Calculated properties

Within r2SCAN+D3(BJ)-ATM, AuInTe₂ in I4̄2d is found to have a ΔHf of -0.27 eV per atom.

MnNi5Ga4 in P4/mmm was studied in DFT (r2SCAN) (remark: doubtful: it includes the strain energy of another functional's geometry), where its ΔHf equals -0.35 eV per atom.

Within hybrid DFT (HSE06), ZrNb5C4 in P3m1 is found to have a ΔHf of -0.53 eV per atom.

Bi₂GeTe₄ in I4̄m2 was studied in GAM, where its ΔHf equals 0.02 eV per atom. As measured, Bi2GeTe4 (R-3m) has a formation enthalpy of -114 kJ/mol.